DFT results

Crystal	System	Method	Remark	Reacting C-H distance at the transition state [Å]	Reacting H-Ru distance at the transition state [Å]	Reacting C-Ru distance at the transition state [Å]
bare ruthenium(0001)	reaction RuCp2 → C10H9Ru* + H* (by C-H scission; RuCp2 = bis(cyclopentadienyl)ruthenium) at a full inhibitor layer of trimethoxy(propyl)silane (bound by Si(nPr)(OMe)3 → SiC6H15O3* + ½ H2; 1.9 per nm²), 1.57 nm² supercell	r²SCAN+rVV10	the inhibitors move aside, over an unknown barrier	1.55	1.64	2.05